Computed values

DFT (PBEsol) run on VTi₃Te₆ [R3̄], substitutional hafnium impurity at the titanium site (6-fold site), 1 in 12 finished: cell parameter a = 6.593 Å, lattice parameter c = 18.82 Å, average distance from the impurity site to the 6 nearest atoms = 2.811 Å, atomic volume change ΔΩ/Ω0 = 1.018 %
DFT (r2SCAN) run on chalcopyrite AlAgSe₂, substitutional germanium impurity at the aluminum site, 1 in 10 finished: cell parameter a = 6.010 Å, lattice parameter c = 11.01 Å, average distance from the impurity site to the 4 nearest atoms = 2.541 Å, atomic volume change ΔΩ/Ω0 = 0.994 %
rev-vdW-DF2 run on ReNb₃Se₈ [Cm] finished: cell parameter a = 12.93 Å, b = 3.395 Å, lattice parameter c = 11.76 Å, crystal density = 7.139 g/cm³, ⟨dNN⟩ = 2.567 Å, conventional-cell β = 98.83 °
DFT (r2SCAN) run on fluorite-type Al₂Au, substitutional rhodium impurity at the aluminum site, 1 in 32 finished: cell parameter a = 6.007 Å, average distance from the impurity site to the 4 nearest atoms = 2.738 Å, atomic volume change ΔΩ/Ω0 = -0.150 %
DFT (r2SCAN) run on WO3 [P-421m], Au substituting for W, 12.5% Au finished: cell parameter a = 7.587 Å, lattice parameter c = 3.849 Å, average distance from the impurity site to the 6 nearest atoms = 1.948 Å, atomic volume change ΔΩ/Ω0 = -0.692 %
DFT (r2SCAN) run on Mo₃Nb₂Hf [P4/mmm] finished: cell parameter a = 3.236 Å, lattice parameter c = 9.824 Å
DFT (r2SCAN) run on CuPt₆W [P4/mmm], substitutional gold impurity at the copper site, 1 in 4 finished: cell parameter a = 3.948 Å, lattice parameter c = 7.711 Å, average distance from the impurity site to the 12 nearest atoms = 2.827 Å, atomic volume change ΔΩ/Ω0 = 1.249 %
DFT (r2SCAN) run on Sc2V2O7 [C2/m], S substituting for O (2-fold site), 7.14% S finished: cell parameter a = 6.658 Å, b = 8.806 Å, lattice parameter c = 5.122 Å, average distance from the impurity site to the 2 nearest atoms = 2.359 Å, atomic volume change ΔΩ/Ω0 = 4.631 %
DFT (r2SCAN) run on CrMo₄Ta₃ [P4/mmm], substitutional iron impurity at the chromium site, 1 in 4 finished: cell parameter a = 3.174 Å, lattice parameter c = 12.65 Å, average distance from the impurity site to the 8 nearest atoms = 2.679 Å, atomic volume change ΔΩ/Ω0 = 0.124 %
DFT (PBEsol) run on Fe2Ir5Rh5 [P-1] (remark: not the ground state) finished: cell parameter a = 4.612 Å, b = 4.614 Å, lattice parameter c = 8.838 Å
DFT (PBEsol) run on beta-cristobalite SiO2 [I-42d], Na substituting for Si, 1 in 16 finished: cell parameter a = 5.068 Å, lattice parameter c = 7.455 Å, average distance from the impurity site to the 4 nearest atoms = 2.186 Å, atomic volume change ΔΩ/Ω0 = 5.066 %
DFT (r2SCAN) run on TiZnN₂ [Pna2₁], substitutional indium impurity at the titanium site, 1 in 8 finished: cell parameter a = 5.701 Å, b = 6.579 Å, lattice parameter c = 5.191 Å, average distance from the impurity site to the 4 nearest atoms = 2.127 Å, atomic volume change ΔΩ/Ω0 = 1.724 %
DFT (PBEsol) run on Gd₂Ge₂O₇ [P1] finished: cell parameter a = 6.745 Å, b = 6.754 Å, lattice parameter c = 6.894 Å
DFT (r2SCAN) run on rock-salt InAs, substitutional tellurium impurity at the arsenic site, 1 in 16 finished: cell parameter a = 5.718 Å, average distance from the impurity site to the 6 nearest atoms = 2.983 Å, atomic volume change ΔΩ/Ω0 = 1.795 %
DFT (r2SCAN) run on θ-TaN [P-6m2], H substituting for N, 12.5% H finished: cell parameter a = 2.927 Å, lattice parameter c = 2.912 Å, average distance from the impurity site to the 6 nearest atoms = 2.245 Å, atomic volume change ΔΩ/Ω0 = 0.355 %
DFT (r2SCAN) run on Ga₅N₄P [R3m] finished: cell parameter a = 3.300 Å, lattice parameter c = 41.09 Å
DFT (r2SCAN) run on MoTi₂ZrN₂ [P2/m], substitutional oxygen impurity at the nitrogen site (next to 4 Ti and 2 Zr), 1 in 8 finished: cell parameter a = 4.867 Å, b = 3.035 Å, lattice parameter c = 10.54 Å, average distance from the impurity site to the 6 nearest atoms = 2.137 Å, atomic volume change ΔΩ/Ω0 = -0.167 %
DFT (r2SCAN) run on SnCaO₃ [Pnma], substitutional sodium impurity at the calcium site, 1 in 8 finished: cell parameter a = 5.684 Å, b = 7.887 Å, lattice parameter c = 5.520 Å, average distance from the impurity site to the 8 nearest atoms = 2.615 Å, atomic volume change ΔΩ/Ω0 = 0.031 %
DFT (r2SCAN) run on In₂Ag₂Au₇ [C2/m] finished: cell parameter a = 9.191 Å, b = 9.812 Å, lattice parameter c = 5.344 Å
hybrid DFT (HSE06) run on Sn₃TiS₂Se₆, two-dimensional crystal finished: cell parameter a = 3.723 Å, b = 12.97 Å, height difference Δz between the highest and lowest atoms = 3.178 Å
DFT (r2SCAN) run on GaInSc₂N₄ [Pmmm], substitutional phosphorus impurity at the nitrogen site (next to 2 In and 4 Sc), 1 in 16 finished: cell parameter a = 3.191 Å, b = 4.564 Å, lattice parameter c = 6.456 Å, average distance from the impurity site to the 6 nearest atoms = 2.438 Å, atomic volume change ΔΩ/Ω0 = 4.437 %
r2SCAN+rVV10 run on cinnabar-type HgSe, substitutional lead impurity at the mercury site, 1 in 12 finished: cell parameter a = 4.297 Å, lattice parameter c = 9.955 Å, average distance from the impurity site to the 2 nearest atoms = 2.971 Å, atomic volume change ΔΩ/Ω0 = 0.461 %
hybrid DFT (HSE06) run on Cs₂SeF₂Cl₄ [I4/mmm], substitutional oxygen impurity at the chlorine site, 1 in 16 finished: cell parameter a = 7.247 Å, lattice parameter c = 10.29 Å, avg. dopant–NN distance = 1.615 Å, atomic volume change ΔΩ/Ω0 = -1.702 %
DFT (r2SCAN) run on Ga₂Fe₃Si₄ [Cmcm] finished: cell parameter a = 3.599 Å, b = 12.18 Å, lattice parameter c = 10.07 Å, crystal density = 6.311 g/cm³, ⟨dNN⟩ = 2.359 Å, average distance from Si to its 7 nearest neighbors = 2.422 Å